DFT results

Task: estimate the r²SCAN+U result for InGaCr2O6 (R3, No. 146).
Answer: total magnetic moment per atom 0.60 μ_B/atom

Q: What does r²SCAN give for EuRuGe (P4/nmm, No. 129)?
A: The total magnetic moment per atom is 2.35 μ_B/atom.

Task: estimate the r²SCAN+rVV10 result for EuInAs (P4/nmm).
Answer: total magnetic moment per atom 0.00 μ_B/atom

Task: estimate the r²SCAN result for Zr3Co2Rh (Cmmm, No. 65).
Answer: total magnetic moment per atom 0.45 μ_B/atom

Q: What does r²SCAN give for NaNpTiO5 (C2/c)?
A: The total magnetic moment per atom is 0.25 μ_B/atom.

Task: estimate the r²SCAN+rVV10 result for Tl3Sc2PaTe6 (C2/m, No. 12).
Answer: total magnetic moment per atom 0.17 μ_B/atom

Q: What does r²SCAN+U give for Y2CrTiO6 (P2_1/c, No. 14)?
A: The total magnetic moment per atom is 0.00 μ_B/atom.

Q: What does r²SCAN give for wesselsite (SrCuSi4O10)?
A: The total magnetic moment per atom is 0.06 μ_B/atom.

Task: estimate the r²SCAN+rVV10 result for CsMnPaSe4 (P2_1/m, No. 11).
Answer: total magnetic moment per atom 0.00 μ_B/atom

Q: What does r²SCAN give for MgCoRh2N (P4/mmm, No. 123)?
A: The total magnetic moment per atom is 0.00 μ_B/atom.

Task: estimate the r²SCAN+U result for AgNpO2(SeO3) (P-1).
Answer: total magnetic moment per atom 0.25 μ_B/atom

Q: What does r²SCAN give for Na2MnV2S6 (C2/m, No. 12)?
A: The total magnetic moment per atom is 0.64 μ_B/atom.

Task: estimate the r²SCAN result for Ni14IrGe (Amm2, No. 38).
Answer: total magnetic moment per atom 0.61 μ_B/atom

Q: What does r²SCAN+rVV10 give for C16H24Cu3N2O22 (P-1, No. 2)?
A: The total magnetic moment per atom is 0.01 μ_B/atom.

Task: estimate the r²SCAN result for PuAsOSe2 (Pccm, No. 49).
Answer: total magnetic moment per atom 0.94 μ_B/atom

Task: estimate the r²SCAN result for YVSb3 (Pbcm, No. 57).
Answer: total magnetic moment per atom 0.00 μ_B/atom